{"formula": "Co substituting for Si at the Σ9 (221)[1-10] symmetric tilt grain boundary in fluorite CoSi2", "case": "substitutional at Si, d = 0.8 Å from the GB plane, antisite coverage 1 per 1.27 nm²", "xc": "r²SCAN", "remark": "not checked against measurements; a lower, rearranged form isn't counted; the antisite atom relaxes over 1 Å off that site", "segregation energy from a substitutional site in bulk CoSi2 (negative if bound) [eV]": -0.65}
{"formula": "P substituting for Co at the coincidence interface of Si-terminated CoSi2(111) with Ru(0001)", "case": "interfacial solute density of one atom per 0.86 nm², 7:13 surface cells in coincidence at 5.2°, ruthenium layer strained by 2% and 2%", "xc": "r²SCAN", "remark": "not checked against measurements; an idealized interface, with no sites tried inside the Ru", "segregation energy from a substitutional site in bulk CoSi2 (negative if bound) (most stable site) [eV]": -0.40}
{"formula": "Al substituting for Co at the coincidence interface of Si-terminated CoSi2(111) with two sheets of graphene", "case": "1.10 nm² per solute atom, 3:7 coincidence of surface unit cells, 10.9° in-plane rotation, strain in graphene of 0.1% and 0.1%", "xc": "RPBE+D4", "remark": "not checked against measurements; an idealized interface, with no sites tried inside the graphene", "segregation energy from a substitutional site in bulk CoSi2 (negative if bound) (most stable site) [eV]": -1.81}
{"formula": "atom of boron in place of silicon at the coincidence boundary between Si-terminated (111) CoSi2 and N-terminated (0001) TaN of the WC structure type", "case": "interfacial solute density of one atom per 0.86 nm², 7:12 surface cells in coincidence at 10.9°, TaN side strained by -2.2% and -2.2%", "xc": "r²SCAN", "remark": "not checked against measurements; an idealized interface, with no sites tried inside the TaN; a lower structure may exist; the clean interface may be only metastable; the solute relaxes over 1 Å off that site", "segregation energy from a substitutional site in bulk CoSi2 (negative if bound) (most stable site) [eV]": -1.17}
{"formula": "P substituting for Co at the coincidence interface of Si-terminated CoSi2(111) with β-Si3N4(0001)", "case": "most compressed Co site substituted (one solute per 0.49 nm²), 4:1 commensurate cells, misorientation 0°, Si3N4 strains -1.2% and -1.2%", "xc": "r²SCAN", "remark": "not checked against measurements; an idealized interface, with no sites tried inside the Si3N4", "segregation energy from a substitutional site in bulk CoSi2 (negative if bound) [eV]": 0.32}